isolated neutral V–Re atom pair, lowest electronic state found, the interaction energy over the bare nuclei's repulsion by scalar-relativistic r2SCAN (remark: not checked against measurements) => screening function (0.3 Å apart) 0.116, screening function (0.35 Å apart) 0.0902, screening function (0.4 Å apart) 0.0702, screening function (0.45 Å apart) 0.0551, screening function (0.5 Å apart) 0.0439, screening function (0.6 Å apart) 0.0286
an isolated pair of neutral Ca and Cu atoms, lowest electronic state found, the interaction energy over the bare nuclei's repulsion by scalar-relativistic r2SCAN (remark: not checked against measurements) => screening function (0.5 Å apart) 0.0647, screening function (0.6 Å apart) 0.0404, screening function (0.7 Å apart) 0.0260, screening function (0.8 Å apart) 0.0176, screening function (0.9 Å apart) 0.0123, screening function (1 Å apart) 0.00861